Formula & Space group & Case & Theory & Remark & Result \\
\hline
Ag$_{2}$HgGeTe$_{4}$ & #82 & -1.5% (001) biaxial strain & r2SCAN meta-GGA & - & energy difference ΔE with respect to the unstrained lattice 1.786 meV atom⁻¹; mean in-plane stress (negative in compression) -0.607 GPa \\
Mg4ZnCdAs4 & Cm & - & PBEsol0 & - & calculated E$_{g}$ (direct) 1.732 eV \\
NaK$_{3}$S$_{2}$ & #115 & - & GAM & - & shear modulus (VRH average) 4.72 GPa; modulus of elasticity (Hill average) 13.11 GPa; single-crystal elastic constant C11 30.16 GPa; single-crystal elastic constant C12 17.98 GPa; single-crystal elastic constant C13 10.53 GPa \\
SnSe$_{2}$ & #160 & - & rVV10 & doubtful: it relaxed to a cell whose proportions differ from the given one's by over 8% & lowest zone-center optical phonon frequency (negative if imaginary) 51.32 cm⁻¹ \\